formula, symmetry, functional, density of electronic states g(E) within roughly 0.2 eV on either side of the Fermi level [states/eV per atom], spin polarization ratio near the Fermi energy [%], maximum site-projected spin moment [μB]
Br6CuFeK2, #123, MS2, 0.238, 27.52, 3.319